Computed values

According to PET-OMAD-S (machine-learned potential), ordered Ta0.5Nb0.5P (Pc) (38% unlike-species pairs, Pc ordering) has a G_VRH of 100.2 GPa, a VRH Young's modulus of 255.5 GPa, a highest zone-center phonon frequency of the computed cell of 398.2 cm-1, an E − E(C2 ordering) of 0.247 meV/atom, a VRH Poisson's ratio of 0.275 and a longitudinal acoustic velocity (polycrystalline average) of 5.990 km s⁻¹.
At the CHGNet 0.3.0 (machine-learned potential) level, C2 Cu1 Fe1 O6 (R-3) (-0.75% (0001) biaxial strain) shows a V/N of 9.8 Å³/atom.
At the HSE06@PBE level, Ge1 N2 O1 Si1 (Cc) (-3% (010) biaxial strain) shows a calculated bandgap of 5.76 eV.
According to rev-vdW-DF2, ordered Ge0.5Sn0.5S (Pma2) has a V/N of 23.6 Å³/atom.
According to hybrid DFT (HSE06), a free-standing 2D crystal of Hf2 S6 Ti1 has an electron affinity (EA) of 5.27 eV.
At the DFT (r2SCAN) level, ordered Hg0.5Zn0.5S0.75Se0.25 (P3m1) (remark: without LO-TO splitting) shows a highest phonon wavenumber at q = 0 (without LO–TO splitting) of 328 cm-1.
At the PBE+U level, Ca5 O12 V3 (P-1) shows a V/N of 11.9 Å³/atom.
At the DFT (LDA) level, Al5 Ga1 N5 P1 (P3m1) shows a V/N of 11.6 Å³/atom.
At the DFT (PBE) level, AlAg (C2/m) (+0.5% biaxial strain in the (100) plane) shows a first-shell Ag bond distance (max.) of 3.017 angstrom and an out-of-plane strain normal to (100) of -0.788 %.
According to DFT (LDA), Hf2CoNiSi2 (R3m) (+0.5% uniaxial strain along [0001]) has an electronic density of states near the Fermi level (within about 0.2 eV) of 1.382 states/eV per atom and a max. atomic spin moment ms of 0.000 μ_B.
According to DFT (PBE), MgRuSn4 (I4/mcm) (-2.4% biaxial strain in the (001) plane) has an out-of-plane strain normal to (001) of 1.459 %.
According to DFT (r2SCAN), ordered AlSb0.75As0.25 (Amm2) has a calculated bandgap of 0.82 eV.